DD-PBE0 on HSE06 geometries gives a nearest-neighbor O_i–O_i pair in alpha-Al2O3 (charge +1, spin 1/2, about C1 symmetry, nucleus: Al with 5 O at 1.77 to 2.11 Å, 2.48 Å from the atom with the most spin) (remark: the isotropic part lacks core polarization) an isotropic hyperfine parameter a for ²⁷Al of -1.96 MHz and a b(²⁷Al) = (A_∥ − A_iso)/2 of 0.89 MHz.
HSE gives Al_N in AlN (charge +1, spin 3/2, about C3v symmetry, nucleus: Al with 3 N at 1.85 to 1.86 Å and 1 Al at 2.37 Å, 2.37 Å from the atom with the most spin, mean of 3 alike) (remark: the isotropic part lacks core polarization) an isotropic hyperfine parameter a for ²⁷Al of 70.0 MHz and a b(²⁷Al) = (A_∥ − A_iso)/2 of 9.58 MHz.